Calculated properties

Experimentally, BiFeO3 (rhombohedral R3c) has a = 5.58, c = 13.874 Å (powder, XRD Rietveld) and a density of 8.33 g/cm³ (powder, X-ray density, XRD Rietveld). Within DFT-PBEsol, bismuth iron oxide [R3c, #161] (spin-paired calculation) is found to have a lattice parameter a of 5.424 angstrom, a c lattice constant of 12.88 angstrom, a mass density of 9.498 g/cm³ and an average nearest-neighbor distance of 2.013 angstrom.

La2ZnSiO6 [P4/mmm, #123] was studied in DFT-PBEsol, where its heat of formation equals -2.86 eV per atom.